monoclinic AgGaP2S6 [C2, monoclinic], orbitals: Ag Ga P S; r2SCAN+rVV10; relative P-p weight at the valence band edge of the isolated layer: 1 %; relative S-s weight at the valence band edge of the isolated layer: 1 %; relative S-p weight at the valence band edge of the isolated layer: 74 %; proportion of silver s states at the bottom of the conduction band of a free-standing single layer: 4 %; proportion of silver d states at the conduction-band edge of an isolated monolayer: 0.00 %; proportion of gallium s states at the bottom of the conduction band of a free-standing single layer: 29 %